Computed values

According to PET-OMat-S (machine-learned potential), monoclinic ordered Ge<sub>0.25</sub>Si<sub>0.75</sub> (P2/m, monoclinic) (-1% (010) biaxial strain) has an energy relative to the unstrained cell of 2.376 meV/atom and a mean in-plane stress, positive in tension of -1.815 GPa.
At the DFT-r2SCAN level, Zn2STe (P-4m2) (+1.6% uniaxial strain along [001]) shows an energy relative to the unstrained cell of 0.916 meV/atom and a uniaxial stress, positive in tension of 0.850 GPa.
At the DFT-r2SCAN level, tetragonal GaAl<sub>2</sub>P<sub>3</sub> (I-4m2, tetragonal) (uniaxial strain ε = +2.4% along [001]) shows an energy relative to the unstrained cell of 3.570 meV/atom and a uniaxial stress, positive in tension of 2.421 GPa.
At the DFT-HSE06 level, In4GaP3Sb2 (R3m) (+0.8% biaxial strain in the (11-20) plane) shows an energy relative to the unstrained cell of 0.938 meV/atom and a mean in-plane stress, positive in tension of 0.875 GPa.
At the BLYP level, Cs2SrF4 (I4/mmm) (-1% biaxial strain in the (001) plane) shows an energy relative to the unstrained cell of 0.971 meV/atom and a mean in-plane stress, positive in tension of -0.598 GPa.
At the CHGNet 0.3.0 (machine-learned potential) level, Mg3SnS4 (P4/mmm) (+5.4% shear strain between [100] and [001]) shows an energy relative to the unstrained cell of 1.361 meV/atom and a shear stress of 0.557 GPa.
According to PET-OMat-S+D3(BJ) (machine-learned potential), In3AlP3Sb (Pmm2) (+3% biaxial strain in the (100) plane, other dimensions held) has an energy relative to the unstrained cell of 20.03 meV/atom and a mean in-plane stress, positive in tension of 3.824 GPa.
According to vdW-DF, HfO2 (Pca21) (-1% uniaxial strain along [010]) has an energy relative to the unstrained cell of 1.132 meV/atom and a uniaxial stress, positive in tension of -3.079 GPa.